Simulation summary

[SevenNet-l3i5 (machine-learned potential)] InCa₃N₃ in Cmcm: isotropic shear modulus μ (Hill approximation) = 37.80 GPa, isotropic Young's modulus in the Voigt–Reuss–Hill (VRH) scheme = 94.40 GPa, Poisson's ratio (Hill) = 0.249, longitudinal acoustic velocity (polycrystalline average) = 5.463 km/s, polycrystalline shear wave velocity = 3.160 km/s, Debye temperature (elastic) = 403.3 K
[PBEsol] MnSrF₆ in R-3m: isotropic shear modulus μ (Hill approximation) = 21.99 GPa, isotropic Young's modulus in the Voigt–Reuss–Hill (VRH) scheme = 59.03 GPa, C11 = 80.56 GPa, C12 = 54.00 GPa, C13 = 39.76 GPa, C33 = 139.9 GPa
[r2SCAN] ZnMgGeSiAs₄ in I-4: isotropic shear modulus μ (Hill approximation) = 36.80 GPa, isotropic Young's modulus in the Voigt–Reuss–Hill (VRH) scheme = 93.49 GPa, C11 = 103.0 GPa, C12 = 48.72 GPa, C13 = 52.58 GPa, C33 = 97.21 GPa
[SevenNet-0 (machine-learned potential)] Co₃Ti₄ in P6₃/m: isotropic shear modulus μ (Hill approximation) = 21.79 GPa, isotropic Young's modulus in the Voigt–Reuss–Hill (VRH) scheme = 61.78 GPa, C11 = 136.1 GPa, C12 = 102.2 GPa, C13 = 122.3 GPa, C33 = 204.3 GPa
[PBEsol] TaCu₂LiS₄ in P-42m: isotropic shear modulus μ (Hill approximation) = 14.81 GPa, isotropic Young's modulus in the Voigt–Reuss–Hill (VRH) scheme = 37.51 GPa, C11 = 92.74 GPa, C12 = 12.82 GPa, C13 = 3.95 GPa, C33 = 38.12 GPa
[PET-OMat-S (machine-learned potential)] MnK₂I₆ in Fm-3m: isotropic shear modulus μ (Hill approximation) = 3.89 GPa, isotropic Young's modulus in the Voigt–Reuss–Hill (VRH) scheme = 10.39 GPa, C11 = 13.90 GPa, C12 = 8.76 GPa, C44 = 5.15 GPa, highest zone-center phonon frequency of the computed cell = 204.3 cm^-1
[rVV10] Mg2MnBr6 in P-31m: isotropic shear modulus μ (Hill approximation) = 11.59 GPa, isotropic Young's modulus in the Voigt–Reuss–Hill (VRH) scheme = 29.78 GPa, C11 = 58.10 GPa, C12 = 19.16 GPa, C13 = 10.26 GPa, C33 = 28.28 GPa
[PBEsol] ilmenite NbLiO₃: isotropic shear modulus μ (Hill approximation) = 39.92 GPa, isotropic Young's modulus in the Voigt–Reuss–Hill (VRH) scheme = 104.1 GPa, C11 = 219.8 GPa, C12 = 108.1 GPa, C13 = 20.87 GPa, C33 = 125.4 GPa [experiment: NbLiO3 (R3c): shear modulus = 68 GPa, Young's modulus = 170 GPa]
[EAM (force field)] Mo₁₂AlTi in P2/m: isotropic shear modulus μ (Hill approximation) = 101.6 GPa, isotropic Young's modulus in the Voigt–Reuss–Hill (VRH) scheme = 262.6 GPa, highest zone-center phonon frequency of the computed cell = 300.6 cm^-1, mixing enthalpy with respect to R-3m TiMo₆ and R-3m AlMo₆ = -0.783 meV per atom, Poisson's ratio (Hill) = 0.293, longitudinal acoustic velocity (polycrystalline average) = 6.157 km/s
[PET-OMat-S (machine-learned potential)] Bi₅Pd₂Zr₄Sb in Fmm2: isotropic shear modulus μ (Hill approximation) = 28.42 GPa, isotropic Young's modulus in the Voigt–Reuss–Hill (VRH) scheme = 77.23 GPa, highest zone-center phonon frequency of the computed cell = 169.2 cm^-1, mixing enthalpy with respect to P-4m2 Zr₂PdSb₃ and P-4m2 Zr₂PdBi₃ = 7.834 meV per atom, Poisson's ratio (Hill) = 0.359, longitudinal acoustic velocity (polycrystalline average) = 3.605 km/s
[PBEsol] Zn2SiO4 in P-3m1: isotropic shear modulus μ (Hill approximation) = 35.23 GPa, isotropic Young's modulus in the Voigt–Reuss–Hill (VRH) scheme = 97.45 GPa, C11 = 159.5 GPa, C12 = 124.9 GPa
[PET-MAD-S 1.6+D3(BJ) (machine-learned potential)] Cd₂AgCu₃Ge₂Se₄Te₄ in P1: isotropic shear modulus μ (Hill approximation) = 18.72 GPa, isotropic Young's modulus in the Voigt–Reuss–Hill (VRH) scheme = 50.27 GPa, highest zone-center phonon frequency of the computed cell = 254.5 cm^-1, mixing enthalpy with respect to C2 Ag₂CdGeSe₂Te₂ and C2 Cu₂CdGeSe₂Te₂ = 2.919 meV per atom, Poisson's ratio (Hill) = 0.343, longitudinal acoustic velocity (polycrystalline average) = 3.626 km/s
[PBEsol] Cs₂I₃Br in Cm: isotropic shear modulus μ (Hill approximation) = 2.54 GPa, isotropic Young's modulus in the Voigt–Reuss–Hill (VRH) scheme = 6.90 GPa, highest zone-center phonon frequency of the computed cell = 160.3 cm^-1, Poisson's ratio (Hill) = 0.361, longitudinal acoustic velocity (polycrystalline average) = 1.739 km/s, polycrystalline shear wave velocity = 0.811 km/s
[PET-OMat-S+D3(BJ) (machine-learned potential)] HfAgLiBa₂S₅ in P-1: isotropic shear modulus μ (Hill approximation) = 20.76 GPa, isotropic Young's modulus in the Voigt–Reuss–Hill (VRH) scheme = 54.37 GPa, highest zone-center phonon frequency of the computed cell = 445.5 cm^-1, Poisson's ratio (Hill) = 0.310, longitudinal acoustic velocity (polycrystalline average) = 3.807 km/s, polycrystalline shear wave velocity = 1.999 km/s
[MEAM (force field)] CoPt4 in I4/m: isotropic shear modulus μ (Hill approximation) = 73.05 GPa, isotropic Young's modulus in the Voigt–Reuss–Hill (VRH) scheme = 200.6 GPa, C11 = 345.5 GPa, C12 = 210.6 GPa, C13 = 233.5 GPa, C33 = 326.1 GPa
[MACE-MPA-0 (machine-learned potential)] GaIn₃K₄S₈ in P1: isotropic shear modulus μ (Hill approximation) = 12.95 GPa, isotropic Young's modulus in the Voigt–Reuss–Hill (VRH) scheme = 32.98 GPa, highest zone-center phonon frequency of the computed cell = 354.2 cm^-1, mixing enthalpy with respect to Pna21 KInS₂ and Pna21 KGaS₂ = 0.953 meV per atom, Poisson's ratio (Hill) = 0.273, longitudinal acoustic velocity (polycrystalline average) = 3.749 km/s